DFT results

α-cristobalite SiO2(101) with 4.9 single silanols per nm², etch step (*NH)Si(CH3)3 + HF(g) → *NH2 + SiF(CH3)3(g) (HF breaking the last Si-N back bond), 1.63 nm² cell by transition-state theory on rev-vdW-DF2//r2SCAN+rVV10 (remark: r2SCAN+rVV10 missed its lab check on barriers; a higher saddle may lie on the way; the saddle covers only a later part of the step) → decadic logarithm of the barrier-crossing frequency per vacant site in s⁻¹ from the gas at 1 Torr and 250 °C 2.5, decadic logarithm of the barrier-crossing frequency per vacant site in s⁻¹ from the gas at 1 Torr and 600 °C 2.1, log10(k/s⁻¹) for barrier crossing from the adsorbed state at 25 °C 1.0, log10(k/s⁻¹) for barrier crossing from the adsorbed state at 250 °C 6.0, log10(k/s⁻¹) for barrier crossing from the adsorbed state at 600 °C 8.7